DFT results

Ag3SrF6 in Cmmm, #65
functional: DFT-HSE06
remark: the magnetic order is undecided
total magnetic moment per atom: 0.00 μB/atom

Chevrel phase Mo6LiSe8
functional: DFT-r2SCAN
remark: the magnetic order is undecided
total magnetic moment per atom: 0.04 μB/atom

Cu2RbI3 in Cmcm, #63
functional: r²SCAN+rVV10
total magnetic moment per atom: 0.00 μB/atom

copper(II) hexafluorotitanate (CuTiF6) in P-1, #2
functional: r²SCAN+U+rVV10
total magnetic moment per atom: 0.00 μB/atom

V2AgO6 in P-1, #2
functional: DFT-HSE06
remark: the magnetic order is undecided
total magnetic moment per atom: 0.11 μB/atom

HgNa2Se2 in I4/mmm, #139
functional: DFT-r2SCAN
total magnetic moment per atom: 0.00 μB/atom

Pd4Fe3 in I4/mmm, #139
functional: DFT-r2SCAN
total magnetic moment per atom: 1.55 μB/atom

MnPd15Sn4 in P4/mmm
functional: DFT-r2SCAN
remark: the magnetic order is undecided
total magnetic moment per atom: 0.24 μB/atom

Al5NiY in P4/mmm, #123
functional: DFT-r2SCAN
total magnetic moment per atom: 0.00 μB/atom

Pd3Pr2P4 in P-4m2, #115
functional: DFT-r2SCAN
remark: 4f moments left out
total magnetic moment per atom: 0.00 μB/atom

Pd3Ni2 in C2/c, #15
functional: DFT-r2SCAN
total magnetic moment per atom: 0.55 μB/atom

CdCu2SiSe4 in Pmn21, #31
functional: DFT-r2SCAN
total magnetic moment per atom: 0.00 μB/atom